Within r²SCAN+D3(BJ), Sr2Zn2BiAsF2 (No. 74) (remark: doubtful: it includes the strain energy of another functional's geometry) is found to have a mixing enthalpy with respect to P4/nmm SrZnBiF and P4/nmm SrZnAsF of 18.60 meV atom⁻¹.